DFT results

PET-OMat-S (machine-learned potential) gives the La-Ni-In-Pb compound La₂Ni₄InPb in Pmm2, No. 25 ((1,1) superlattice) an elastic Debye temperature of 210.7 K. DFT (r2SCAN) gives PSbSiZn in Cc, No. 9 a computed band gap of 1.10 eV.